Calculations on FeTaNbS6 in P1 with BEEF-vdW (remark: doubtful) yield a mean electron mass of 1.35 m_e.
Calculations on a two-dimensional crystal of ZrSe2 (zirconium diselenide) in P63mc (2 layers) with HSE12 yield a mean electron mass of 0.39 m_e.
Calculations on a sheet of WMo2S3Te3 in Cm (1 layer) with HISS yield a mean electron mass of 0.50 m_e.
Calculations on a sheet of Ge4SSe3 in P21/m (3 layers) with r2SCAN+rVV10 (remark: doubtful) yield a mean electron mass of 0.32 m_e.
Calculations on Fe4Si3Ge5 in C2 with DFT-r2SCAN (remark: doubtful) yield a mean electron mass of 7.67 m_e.
Calculations on CsRb3Br4F4 in Amm2 with r2SCAN+D4 yield a mean electron mass of 1.36 m_e.
With DFT-PBEsol, we obtain for MgIn2Te4 (magnesium indium telluride) in Ama2 a mean electron mass of 0.10 m_e.
With DFT-HSE06, we obtain for SrCaCo4Ga2B2 in C2 (remark: doubtful) a mean electron mass of 0.35 m_e.
With DFT-PBEsol, we obtain for Ti2Ni2GaBi in I-42d a mean electron mass of 0.76 m_e.
With SCAN, we obtain for MgHgZnS3 in Imm2 a mean electron mass of 0.18 m_e.
Calculations on Cs2TeO4 (cesium tellurate) in I4/mmm with DFT-r2SCAN yield a mean electron mass of 0.73 m_e.
Calculations on CsRb4I5 in R-3m with DFT-r2SCAN yield a mean electron mass of 0.35 m_e.
Calculations on TeSePtS6 in Cm with rev-vdW-DF2 (remark: doubtful: it relaxed to a cell whose proportions differ from the given one's by over 8%) yield a mean electron mass of 0.35 m_e.
With TASK, we obtain for C2N2H5Cl in Cmc21 (remark: doubtful) a mean electron mass of 3.96 m_e.
With rVV10, we obtain for a two-dimensional crystal of MgSn2O3 in Pmmn (2 layers) a mean electron mass of 0.58 m_e.
With rVV10, we obtain for a two-dimensional crystal of CoSb2O3Br2 in P-1 (2 layers) (remark: not the ground state; doubtful) a mean electron mass of 3.31 m_e.